Task: estimate the HSE result for an O vacancy in amorphous InGaZnO4 (cooled at 3 K/ps) (168-atom sample no. 2) (remark: a learned potential made the glass; not checked against measurements; the RPA puts such levels lower in energy).
Answer: thermodynamic (+2/0) level measured downwards from the conduction band minimum, with the site optimized separately for each charge state -0.26 eV

Task: estimate the r²SCAN result for interstitial O in amorphous In-Ga oxide (In:Ga = 2:1) (at a site where it rests at charge 0 as a peroxide ion, with O bonded to Ga at 2.03 Å, In at 2.17 Å, In at 2.58 Å, and O bonded to Ga at 2.13 Å, In at 2.23 Å) (remark: a learned potential made the glass; not checked against measurements, and a related check on crystals missed; a single hole may be bound too weakly; one site in one model).
Answer: acceptor level (0/-1) below E$_{c}$ -0.15 eV, double acceptor level (-1/-2) below E$_{c}$ 0.90 eV, acceptor level (0/-1) above E$_{v}$ 1.59 eV and double acceptor level (-1/-2) above E$_{v}$ 0.54 eV

Q: What does HSE06 (relaxed in HSE06) give for oxygen vacancy in amorphous indium–gallium–zinc oxide (In:Ga:Zn atomic ratio 1:4:1) (per-site values, averaged) (remark: a learned potential made the glass; not checked against measurements; the RPA puts such levels lower in energy; some of its traps are shallow in r2SCAN, and may ionise in a larger cell)?
A: The transition level (+2/0) below E$_{c}$ is 0.22 eV, the E$_{CBM}$ − ε(+2/0), with any energy-lowering hop made in each charge state is 0.17 eV and the +2/0 thermodynamic charge-state transition level below the conduction band minimum, one site for both charges is 0.37 eV.

Q: What does DD-PBE0 give for N on O's site in amorphous In-Ga-Zn oxide (In:Ga:Zn = 2:1:1) (at an O site originally bonded to Zn at 1.99 Å, Zn at 2.02 Å, In at 2.15 Å, In at 2.17 Å) (remark: a learned potential made the glass; not checked against measurements, and a related check on crystals missed; a single hole may be bound too weakly; one site in one model)?
A: The donor level (+1/0) below E$_{c}$ is 1.85 eV, the acceptor level (0/-1) below E$_{c}$ is 1.34 eV, the donor level (+1/0) above E$_{v}$ is 1.35 eV and the acceptor level (0/-1) above E$_{v}$ is 1.86 eV.